We ran DFT (LDA) on Ba₃Sn₈ (P-3m1) and found that its total magnetic moment per atom is 0.00 μ_B/atom.

When NaCuFe₂O₄ (P2₁) is calculated with DFT (r2SCAN), the total magnetic moment per atom is 0.00 μ_B/atom.